{"formula": "Cd2CsNaSb2", "sg": "P-3m1, no. 164", "case": "(11-20) surface plane, 9.7 Å film", "xc": "HSE06", "calculated energy band gap [eV]": 1.14}
{"formula": "plumboselite (O5Pb3Se)", "sg": "Cmc21, no. 36", "case": "2D sheet, 2 layers", "xc": "HLE16", "calculated energy band gap [eV]": 3.69}